{"compound": "Ga₄Cu₃PdY₂", "space_group": "C222", "system": "zinc-for-gallium substitution (site 3 of 3), on 1 of 12 sublattice sites", "method": "HISS", "density of states within about 0.4 eV of the Fermi energy [states/eV per atom]": 0.385}
{"compound": "β-LiSn", "space_group": "I41/amd", "system": "(001) surface, 4.3 Å film", "method": "PBEsol", "density of states within about 0.2 eV of the Fermi energy [states/eV per atom]": 0.559}
{"compound": "monoclinic LaTaO4", "space_group": "P21/c", "system": "S substituting for O (site 4 of 4), 1 in 16", "method": "HSE06", "length of lattice vector a [Å]": 7.912, "lattice constant b [Å]": 5.693, "length of lattice vector c [Å]": 7.786, "average distance from the dopant site to its 2 nearest neighbors [Å]": 2.419, "per-atom volume change ΔV/V_0 [%]": 4.883}
{"compound": "AgRhP₂O₈", "space_group": "C2/m", "system": "neutral phosphorus vacancy defect, 36-site supercell, all Δμ = 0 relative to the elemental phases", "method": "PBEsol", "ΔE_f [eV]": 8.86}
{"compound": "GaAgTe₂", "space_group": "R3m", "system": "antimony-for-tellurium substitution (next to 1 Ag and 3 Ga), on 1 of 14 sublattice sites", "method": "SevenNet-0 (machine-learned potential)", "energy of substitution [eV]": 0.36}
{"compound": "CsTe₄", "space_group": "P2₁/c", "system": "neutral tellurium vacancy defect (site 2 of 4), 40-atom host supercell", "method": "rev-vdW-DF2", "calculated largest energy gap near the Fermi level [eV]": 0.600, "calculated energy gap between occupied and unoccupied states [eV]": 0.600}
{"compound": "InRh₃", "space_group": "I4/mmm", "system": "(100) facet, 5.9 Å thin film", "method": "r2SCAN", "mean NN distance [Å]": 2.691, "z_max − z_min of the slab's atomic positions [Å]": 4.413, "smallest interatomic separation [Å]": 2.664}
{"compound": "Pd₇Ti₃", "space_group": "C2/m", "system": "(100) facet, 20.6 Å thin film", "method": "HSE06", "remark": "doubtful: it includes the strain energy of another functional's geometry", "γ_surf [J m⁻²]": 1.94}
{"compound": "PbZnF₆", "space_group": "R3̄", "system": "gold-for-zinc substitution, on 1 of 4 sublattice sites", "method": "LDA+SOC", "total spin magnetic moment of the cell [Bohr magnetons]": 0.909, "highest spin magnetic moment among all atomic sites [Bohr magnetons]": 0.568, "maximum on-site orbital magnetic moment (absolute value) [Bohr magnetons]": 0.390}
{"compound": "In3Ga2As3Sb2", "space_group": "Imm2", "system": "(100) surface, 6.5 Å film", "method": "HSE06", "ionization energy [eV]": 4.90}
{"compound": "Ta8Nb2C7S", "space_group": "Cc", "system": "far pair", "method": "PBEsol", "density of states within about 0.4 eV of the Fermi energy [states/eV per atom]": 0.360, "pair interaction energy E_int (negative values indicate attraction) [eV]": -0.334}
{"compound": "SnBaS₃", "space_group": "Pnma", "system": "(001) facet, 14.5 Å thin film", "method": "HSE06", "ionization energy [eV]": 5.36}
{"compound": "RuCa₂LiO₆", "space_group": "P2₁/c", "system": "neutral lithium-on-ruthenium antisite, 40-site supercell, all Δμ = 0 relative to the elemental phases", "method": "HSE06", "remark": "doubtful: it includes the strain energy of another functional's geometry", "ΔE_f [eV]": 7.16}
{"compound": "Al₃NiPt", "space_group": "P3m1", "system": "(112̄0) facet, 4.1 Å thin film", "method": "r2SCAN", "density of states within about 0.2 eV of the Fermi energy [states/eV per atom]": 0.610}
{"compound": "Ta3Ir5", "space_group": "Cmmm", "system": "neutral Ir vacancy (site 1 of 3), 32-atom cell", "method": "HSE06", "density of states within about 0.4 eV of the Fermi energy [states/eV per atom]": 0.441}
{"compound": "GaZn₃O₄", "space_group": "I4̄2m", "system": "lead-for-gallium substitution, on 1 of 4 sublattice sites", "method": "r2SCAN+rVV10", "density of states within about 0.4 eV of the Fermi energy [states/eV per atom]": 0.086}
{"compound": "Hf₅Ge₃", "space_group": "P6₃/mcm", "system": "beryllium-for-germanium substitution, on 1 of 12 sublattice sites", "method": "r2SCAN", "length of lattice vector a [Å]": 7.933, "length of lattice vector c [Å]": 5.540, "average distance from the dopant site to its 11 nearest neighbors [Å]": 2.874, "per-atom volume change ΔV/V_0 [%]": -0.573}
{"compound": "Sn₄Au₂Pd", "space_group": "C2/m", "method": "r2SCAN", "formation energy from the elements [eV atom⁻¹]": -0.23}
{"compound": "W3PN2", "space_group": "P-62c", "method": "PBEsol", "remark": "doubtful: the cell and its end members may not have kept one structure", "ΔH_mix relative to WN (P6̄m2) and WP (P6̄m2) [meV atom⁻¹]": 270.1}
{"compound": "AlPt₂Y₃Mg₃", "space_group": "P6̄2m", "system": "(101̄0) facet, 12.9 Å thin film", "method": "PET-OMAD-S (machine-learned potential)", "γ_surf [J m⁻²]": 1.13}
{"compound": "LaPtAs", "space_group": "P-6m2", "system": "(11-20) surface, 8.7 Å film", "method": "N12", "density of states within about 0.2 eV of the Fermi energy [states/eV per atom]": 0.433}
{"compound": "Zr3S5Te", "space_group": "P31m", "system": "sheet, 2 layers", "method": "HSE06+D3", "calculated direct band gap [eV]": 1.931}
{"compound": "SrRhZn", "system": "(100) film, about 9 Å thick (on the ordered crystal's own axes), with Cu for the outermost Rh", "method": "PBEsol", "remark": "doubtful", "density of states within about 0.2 eV of the Fermi energy [states/eV per atom]": 0.635}
{"compound": "In₂AgAu₆", "space_group": "P4₂/mnm", "system": "(100) facet, 17.8 Å thin film", "method": "r2SCAN", "γ_surf [J m⁻²]": 0.95}